First-principles data

monoclinic C10H8F6N8O in Cc, No. 9 by HSE06 => calculated minimum direct energy gap 4.05 eV, calculated band gap with SOC 4.05 eV
tetragonal BaBr4Mn in I4_1/amd, No. 141 by HSE06 => calculated minimum direct energy gap 5.29 eV
monoclinic Cl3CuNd4O15Te5 in C2, No. 5 by HSE06 (remark: 4f levels left out) => calculated minimum direct energy gap 3.06 eV, calculated band gap with SOC 2.89 eV, calculated E_g^dir (with SOC) 2.96 eV
monoclinic F3OSb in P2_1/c, No. 14 by HSE06 => calculated minimum direct energy gap 4.16 eV, calculated band gap with SOC 4.16 eV, calculated E_g^dir (with SOC) 4.16 eV
InS in R-3m by HSE06 => calculated minimum direct energy gap 1.60 eV, calculated band gap with SOC 1.60 eV; vs experiment: InS (orthorhombic, Pnnm): band gap 2.07 eV (4.2 K); InS (β, orthorhombic): smallest direct gap 2.58 eV
orthorhombic CoPS in Pbca, No. 61 by HSE06 => calculated minimum direct energy gap 2.15 eV, calculated band gap with SOC 1.89 eV; vs experiment: CoPS (pyrite-type derivative, tetragonal): band gap 0.4 eV (298 K)
orthorhombic F8LiNaSc2 in Cmmm, No. 65 by r2SCAN => calculated minimum direct energy gap 6.70 eV
triclinic C9H18Cl2N6OS in P-1, No. 2 by r2SCAN+rVV10 => calculated minimum direct energy gap 2.65 eV
tetragonal Br2Cl5K3Mn2 in I4/mmm, No. 139 by HSE06 => calculated minimum direct energy gap 5.44 eV
triclinic Nb2O15P4 in P-1, No. 2 by HSE06 => calculated minimum direct energy gap 5.35 eV, calculated band gap with SOC 5.30 eV
tetragonal Ca2MgN4Np in I4/mmm, No. 139 by HSE06 => calculated minimum direct energy gap 2.93 eV
DyHoMgS4 in Imma by r2SCAN (remark: 4f levels left out) => calculated minimum direct energy gap 2.24 eV
RbKNaBi in P63mc by HSE06 => calculated minimum direct energy gap 0.39 eV, calculated band gap with SOC 0.00 eV
Sc7BCl12 in R3 by HSE06 => calculated minimum direct energy gap 0.98 eV
Rb3LiOsO4 in C2/c by HSE06 => calculated minimum direct energy gap 2.12 eV
triclinic As2Ba2O9Te in P-1, No. 2 by HSE06 => calculated minimum direct energy gap 5.14 eV, calculated band gap with SOC 5.11 eV, calculated E_g^dir (with SOC) 5.11 eV
rhombohedral BiPa3S8 in R-3m, No. 166 by HSE06 => calculated minimum direct energy gap 0.79 eV
rhombohedral ClCuIn2S3 in R-3m, No. 166 by HSE06 => calculated minimum direct energy gap 1.46 eV, calculated band gap with SOC 1.42 eV
orthorhombic As3Ba2Ta in Cmce, No. 64 by HSE06 => calculated minimum direct energy gap 0.68 eV, calculated band gap with SOC 0.57 eV, calculated E_g^dir (with SOC) 0.68 eV
monoclinic C14H18Cl2N2Pt in P2_1/c, No. 14 by HSE06 => calculated minimum direct energy gap 4.09 eV, calculated band gap with SOC 3.85 eV, calculated E_g^dir (with SOC) 3.89 eV
monoclinic Te3Tl2Zr in P2_1/m, No. 11 by r2SCAN+rVV10 => calculated minimum direct energy gap 0.26 eV, calculated band gap with SOC 0.08 eV
tetragonal AlBiNi2Ti2 in I-42d, No. 122 by r2SCAN => calculated minimum direct energy gap 0.60 eV, calculated band gap with SOC 0.59 eV
monoclinic Cl4MgNaRb in P2_1/m, No. 11 by HSE06 => calculated minimum direct energy gap 6.29 eV, calculated band gap with SOC 6.27 eV
Cs3CaCu2F9 in P-3m1 by HSE06 => calculated minimum direct energy gap 3.42 eV
tetragonal Cs3F8W in I-42m, No. 121 by HSE06 => calculated minimum direct energy gap 3.75 eV
cubic O6PmRa2Ru in Fm-3m, No. 225 by HSE06 (remark: 4f levels left out) => calculated minimum direct energy gap 2.36 eV
CaAgNiF6 in C2/c by HSE06 => calculated minimum direct energy gap 1.96 eV
NaCeIn2I6 in R3 by HSE06 => calculated minimum direct energy gap 3.35 eV
monoclinic BaCa2Cl8Mg in P2/m, No. 10 by HSE06 => calculated minimum direct energy gap 6.32 eV, calculated band gap with SOC 6.32 eV
trigonal BeS2Zn in P3m1, No. 156 by HSE06 => calculated minimum direct energy gap 4.45 eV, calculated band gap with SOC 4.20 eV
monoclinic CeNa3Sb2Te6 in C2/m, No. 12 by HSE06 => calculated minimum direct energy gap 2.00 eV
trigonal AlCl6In2Na in P-3m1, No. 164 by HSE06 => calculated minimum direct energy gap 4.54 eV, calculated band gap with SOC 4.51 eV